First-principles data

TiV2C2 [#71] / PBEsol / compression modulus: 217 GPa
CsKPb2O3 [#5] / PBEsol / compression modulus: 20 GPa